{"compound": "step Si2H6* → SiH3SiH2* + H* on hfac-precovered Rh(211) (1.7 hfac/nm²)", "system": "1.78 nm² cell, hfac: hexafluoroacetylacetonate", "method": "RPBE//rev-vdW-DF2", "remark": "not checked against measurements; an adsorbed state may be short-lived; only a state on top of the layer, and a chemisorbed one may have been missed; it may split as it lands; the layer rearranges into a higher form than its reference, and a lower one may exist; an adsorbate has partly split; the layer has a lower arrangement that the search missed; the search may have missed a lower arrangement of the layer", "reaction energy at infinite separation of the adsorbed species [eV]": -2.08}